tetragonal Ag1 Au1 Hf1 in P4/nmm by HSE06 (remark: doubtful: it includes the strain energy of another functional's geometry) -> E_form -0.31 eV atom⁻¹
orthorhombic Ca1 P2 Sr1 Zn1 in Cmc2_1 by HSE06 -> E_form -1.08 eV atom⁻¹
CaYAgS3 in P21/m by PBEsol -> E_form -1.62 eV atom⁻¹
monoclinic ordered Ga0.6Al0.4P0.4Sb0.6 in Cm by PBEsol+D3(BJ) (remark: doubtful: it includes the strain energy of another functional's geometry) -> E_form -0.18 eV atom⁻¹
Ge2S3Se, sheet by LDA (remark: doubtful: it includes the strain energy of another functional's geometry) -> E_form -0.25 eV atom⁻¹
monoclinic ordered TaNbSe1.5S1.5 in Pm by BEEF-vdW -> E_form -0.90 eV atom⁻¹
monoclinic Cu2 Hf1 Te3 in C2/m by MACE-MPA-0 (machine-learned potential) -> E_form -0.49 eV atom⁻¹
monoclinic Ba3 O6 W1 in P2_1/c by PBEsol -> E_form -2.76 eV atom⁻¹